Computed values

Compound; Symmetry; Case; Method; Remark; Result
WS2; P63/mmc; 2H polytype, in tension along [10-10], other stresses relaxed; r2SCAN+rVV10; -; "gap between the layers (at 12.5% tensile strain) 3.090 Å; gap between the layers (at 15% tensile strain) 3.086 Å; gap between the layers (at 17.5% tensile strain) 3.084 Å; gap between the layers (at 20% tensile strain) 3.079 Å; gap between the layers (at 22.5% tensile strain) 3.071 Å; gap between the layers (at 25% tensile strain) 3.057 Å"
ZrS2 (zirconium sulfide); P-3m1; 1T polytype, shear on the (0001) plane along [1-100], all other stress components relaxed; r2SCAN+rVV10; the indices depend on the axes' setting, which may be turned 180° about c from the usual one; gap between the layers (at 14% shear strain) 3.093 Å
BN; P6_3/mmc; layered hexagonal structure, uniaxial tension along [2-1-10], other stresses relaxed; r2SCAN+rVV10; -; "gap between the layers (at 12.5% tensile strain) 3.240 Å; gap between the layers (at 15% tensile strain) 3.215 Å; gap between the layers (at 17.5% tensile strain) 3.174 Å; gap between the layers (at 18.8% tensile strain) 3.188 Å; gap between the layers (at 20% tensile strain) 3.168 Å; gap between the layers (at 22.5% tensile strain) 3.131 Å"